Calculated properties

At the DFT-r2SCAN level, Zr12O13 (space group No. 38) shows a K0 of 212 GPa.